UAu₂Si₂ (I4/mmm) by HISS => net magnetization 0.00 Bohr magnetons per atom
ScRhGeAl4 (P4/mmm) by DFT-LDA => V/N 16.2 Å³/atom